Crystal	Case	Method	Remark	Specific surface energy (mean of both faces, relative to the crystal and free HCl and H2O at 0 K) [J/m2]	ΔE vs. bulk m-phase (P21/c) and free HCl and H$_{2}$O at 0 K [meV per cation]	ΔE per O → 2 Cl exchange vs. the bare slab (HCl in, H$_{2}$O out, negative if favorable) [eV]	abs. face-to-face vacuum-level offset [eV]	IE shift vs. bare film (from bulk E$_{v}$, avg. of both faces) [eV]
m-ZrO$_{2}$ (011) slab in vacuum (P21/c, 8 cation layers)	each face losing 1 O per 38 Å² and gaining 2 Cl for every O lost	r²SCAN+rVV10	not checked against measurements	0.61	179.5	-2.829	0.00	2.45